{"formula": "MnFeCoGa", "sg": "Pmmm", "xc": "r²SCAN + SOC", "anisotropy field [T]": 2.9}
{"formula": "Sn5Se7", "sg": "C2/m", "case": "electrons", "xc": "HSE06 + SOC", "S (300 K, doping 1e+18 cm⁻³) [μV K⁻¹]": -6, "S (300 K, doping 1e+19 cm⁻³) [μV K⁻¹]": -7}
{"formula": "B2 VRu", "sg": "Pm-3m", "xc": "r2SCAN", "spin-wave stiffness constant D [meV Å²]": 1560, "exchange stiffness parameter [pJ/m]": 19}
{"formula": "Fe3Au2", "sg": "I4/mmm", "xc": "r²SCAN + SOC", "magnetocrystalline anisotropy constant [MJ/m³]": 0.52, "MCA energy [meV per magnetic atom]": 0.077, "anisotropy field [T]": 0.89, "magnetic hardness parameter": 0.55, "theoretical (BH)_max [kJ/m³]": 420}
{"formula": "ordered Mg0.25Zn0.75O", "sg": "Cm", "case": "hydrogen at an interstitial site, defect formation energy minimized over growth conditions", "xc": "r²SCAN with HSE06 band edges", "E_form (E_F at midgap) [eV]": 0.54}
{"formula": "Y(HCO2)3", "sg": "R3m", "xc": "r2SCAN", "root mean square atomic displacement (O, ∥ c, 298 K) [angstrom]": 0.096, "rms thermal displacement of O atoms normal to the c axis at 298 K [angstrom]": 0.111}
{"formula": "V3Zn3Al", "sg": "P63/m", "xc": "r2SCAN", "E_above_hull [meV atom⁻¹]": 83}
{"formula": "PbS(100)/ZrOS(100) interface", "xc": "r²SCAN+rVV10 with HSE06 band edges", "remark": "this method missed its lab check", "barrier height for electrons going from ZrOS to PbS [eV]": -1.46}
{"formula": "Mn3CoAs2", "sg": "P-4m2", "xc": "r²SCAN + SOC", "magnetocrystalline anisotropy constant [MJ/m³]": -0.19, "MCA energy [meV per magnetic atom]": -0.027}
{"formula": "Ba2OTe", "sg": "P4/nmm", "case": "lanthanum on the barium site, 2a (0.75, 0.25, 0), allowed μ_i giving the lowest defect ΔH_f", "xc": "r²SCAN+rVV10 with HSE06 band edges", "remark": "further charges may be stable", "ΔE_f(q = +1) with the Fermi energy at the VBM [eV]": -2.53, "ΔE_f(q = 0) with the Fermi energy at the VBM [eV]": 0.06}
{"formula": "TiFeCoGa", "sg": "F-43m", "xc": "GW (G0W0 from HSE06)", "calculated VBM–CBM gap [eV]": 0.6}
{"formula": "SrAuAs2", "sg": "Cmcm", "xc": "r2SCAN", "modulus of the gold nuclear quadrupole coupling e²Qq/h [MHz]": 155, "highest ν_NQR(Au) [MHz]": 88.3}